| crystal | case | theory | remark | +1/-1 CTL referenced to the 4H-SiC VBM [eV] |
|---|---|---|---|---|
| H interstitial near the nitrided SiO2/4H-SiC interface on the polar faces | 4.9 Å into the 4H-SiC from interface 1, the Si face, (0001), of 4H-SiC against nitrided SiO2, bonded to 1 C + 1 Si at charge +1, bonded to 2 Si at charge -1 | HISS | one site in one model; its depth differs with its charge; the same calculation in HSE06 missed its lab check | 2.32 |